DFT (r2SCAN) predicts that RbLi4Ag3F12 in Im-3, no. 204 has a density of states at the Fermi level of 0.76 per eV per atom.
r²SCAN+U predicts that NiSbO4 in Imma, no. 74 has a minimum Ni–O interatomic distance of 1.90 Å and a minimum Sb–O interatomic distance of 2.01 Å.
DFT (r2SCAN) gives AgGaSiO4 in I-4, no. 82 a rigidity modulus of 28.4 GPa, an E of 76.9 GPa, a Poisson's ratio of 0.35, a crystal density of 4.58 g/cc, an inverse volume compressibility of 87.0 GPa and a universal anisotropy index A^U of 0.30.
hybrid DFT (HSE06) predicts that Rb4MnSbCl12 in P4/mmm has a calculated band gap of 1.01 eV.